DFT results

KLa2NbO6 in R3, No. 146 by DFT (r2SCAN) (remark: doubtful) -> harmonic average of the effective mass of holes over crystal directions 3.125 mₑ
LuRhIn5 in P4/mmm, No. 123, on the lattice of ScRhIn5 by LDA+U+SOC -> electronic density of states near the Fermi level (within about 0.2 eV) 0.314 states/eV per atom